With transition-state theory on RPBE//r²SCAN+rVV10, we obtain for the reaction Si2H6(g) → SiH3* + SiH3* (dissociative adsorption; SiH3 goes to the C atom and SiH3 to the Si atom) at an atom of a step's edge and a top atom bonded to it (bare Si and bare C) on H-precovered 4H-SiC(000-1) surface with bilayer steps, bare only where the reaction needs open sites (2.62 nm² cell) (remark: r2SCAN+rVV10 missed its lab check on barriers) a log10 of the rate in s⁻¹ per unoccupied site for gas-phase reactant at 1 Torr crossing the barrier at 1100 °C of -0.5, a log10 of the rate in s⁻¹ per unoccupied site for gas-phase reactant at 1 Torr crossing the barrier at 1350 °C of -0.2 and a log10 of the rate in s⁻¹ per unoccupied site for gas-phase reactant at 1 Torr crossing the barrier at 1600 °C of 0.1.